Computed values

## ordered Mg₂Sn₀.₅Si₀.₅O₄ (P2/m, No. 10)
GGA-PBE results
ΔHf: -2.39 eV per atom

## CdGa4As4S (R3m)
DFT-LDA results
remark: doubtful: it includes the strain energy of another functional's geometry
ΔHf: -0.38 eV per atom

## SnCl₄ (tin tetrachloride) (P2/c, No. 13)
optB88-vdW results
remark: doubtful: it includes the strain energy of another functional's geometry
ΔHf: -1.03 eV per atom

## Al₂RhTi (R3̄m, No. 166)
GGA-PBE results
ΔHf: -0.43 eV per atom

## ordered BeCd₂Se₀.₅Te₂.₅ (Pmm2, No. 25)
PET-MAD-S 1.6 (machine-learned potential) results
ΔHf: -0.54 eV per atom

## BaPtO2 (R-3m)
GGA-PBE results
ΔHf: -1.36 eV per atom

## brownmillerite barium indate
GGA-PBEsol results
ΔHf: -2.13 eV per atom

## Zr₂CoO₅ (Cmcm, No. 63)
PBE+U results
ΔHf: -3.22 eV per atom

## TaGeSi (P3₂12, No. 153)
GGA-PBEsol results
ΔHf: -0.42 eV per atom

## ordered Mg₀.₅Zn₀.₅O (P4̄m2, No. 115)
GGA-PBE results
ΔHf: -2.01 eV per atom

## K2NiF4-type HfSr₂O₄
MS2 results
remark: doubtful: it includes the strain energy of another functional's geometry
ΔHf: -3.35 eV per atom

## WNbCN (Pmm2, No. 25)
DFT-LDA results
remark: doubtful: it includes the strain energy of another functional's geometry
ΔHf: -0.85 eV per atom